First-principles data

| Formula | System | Functional | Remark | Electron affinity [eV] |
|---|---|---|---|---|
| WTe2 | 2D sheet, under an in-plane biaxial strain of +0.75% | PBE+SOC | - | 3.8 |
| BiInTe3 | 2D sheet | WC | doubtful | 4.1 |
| GeSSe | 2D sheet, same cell size and shape as SnSSe | HSEsol | doubtful | 6.1 |
| ZrSeTe | sheet, +2% biaxial strain in its plane | PW91 | - | 4.9 |